Computed values

formula, space group, system, theory, remark, result
orthorhombic AgBiSF2, Cmcm, "Te_S, substitution level 1/6", HSE, -, calculated widest gap near the Fermi level 3.112 eV; calculated gap between filled and empty levels 3.112 eV
orthorhombic KBa2BiO5, Immm, -, HSE, -, lattice constant a 4.271 Å; lattice constant b 6.482 Å; lattice constant c 12.14 Å; density 5.956 g/cm³; mean distance to the nearest neighbour 2.329 Å; mean distance from K to its 10 nearest neighbours 3.214 Å
monoclinic Na5PuO6, C2/m, "V_O⁰ (site 1 of 2), 36-atom simulation cell, with respect to the elemental phases", r²SCAN, -, formation energy 3.05 eV
Ga2Ti2O7, P21/c, -, r²SCAN, -, volume 12.5 Å³ per atom
monoclinic AlBN2 (010) surface, Pc, 11.3 Å thick film, HSE, -, calculated smallest direct gap 4.524 eV
cubic CrNi3Te4, P-43m, "Ni_Cr⁰, 32-atom simulation cell, with respect to the elemental phases", GGA-PBEsol, -, formation energy 0.01 eV
Ru2Co3Ni, P3m1, "(11-20) surface, 3.9 Å film", PBEsol+DMFT, -, calculated band gap 0.00 eV
orthorhombic vanadium pentoxide, Pmmn, "Mn_V, Mn doping level: 25%", r²SCAN, -, net spin moment of the cell 2 μB
tetragonal HoMn2Si2 (100) surface, I4/mmm, 3.8 Å thick film, r²SCAN, doubtful: the cell isn't fully relaxed, magnetic moment 2.33 μB per atom
stannite-type Cu2HgSiTe4, -, "Mo_Si, substitution level 1/5", LDA, doubtful: it includes the strain energy of another functional's geometry, substitution energy 1.72 eV
rhombohedral CrAuF6, R-3, -, SCAN0, doubtful, calculated widest gap near the Fermi level 3.549 eV
monoclinic LuHOSe (100) surface, P2_1/m, 15.2 Å thick film, HSE, -, calculated band gap 3.24 eV
tetragonal CoNi3Cu2Al6, P4mm, -, BLYP, doubtful: it includes the strain energy of another functional's geometry, formation energy -0.46 eV per atom
FeNb2S6, -, two-dimensional (2D) nanosheet, HSE, -, work function 5.83 eV
Ta5Nb3O12, P1, -, SevenNet-l3i5+D3(BJ) (machine-learned potential), -, volume 13.8 Å³ per atom
Sr2InSn, P21/m, "(100) surface, 12.5 Å film", r2SCAN+SOC, doubtful: it includes the strain energy of another functional's geometry, surface energy 0.72 J/m²
rhombohedral Ru4Ir, R-3m, "N_i⁰, 35-site supercell", GGA-PBEsol, -, density of states within about 0.4 eV of the Fermi level 0.919 states/eV per atom
Hf6GaSb2, P-62m, -, r2SCAN+D3(BJ)-ATM, -, volume 20.9 Å³ per atom
orthorhombic Ni4InAuZn2, Cmmm, -, r²SCAN, -, density 10.71 g/cm³; mean distance to the nearest neighbour 2.599 Å; mean distance from Au to its 12 nearest neighbours 2.656 Å; mean distance from In to its 12 nearest neighbours 2.660 Å
ZrTe, -, "neutral Te vacancy in a sheet, 36-atom cell", HSE, doubtful, calculated widest gap near the Fermi level 0.202 eV; calculated gap between filled and empty levels 0.202 eV; net spin moment of the cell 2 μB
tetragonal Ca8PdAu5, I-4, "N_i⁰, 28-atom simulation cell, with respect to the elemental phases", PET-OMAD-S (machine-learned potential), -, formation energy -0.74 eV
orthorhombic silver thioarsenate, Pmn2_1, "Ga_As, substitution level 1/4", LDA, -, calculated widest gap near the Fermi level 1.044 eV; calculated gap between filled and empty levels 0.000 eV
trigonal La2AgIn3, P3m1, -, r²SCAN, -, density of states within about 0.4 eV of the Fermi level 0.326 states/eV per atom
NaLiPo, P4/nmm, -, HSE, -, calculated widest gap near the Fermi level 1.908 eV; calculated gap between filled and empty levels 1.908 eV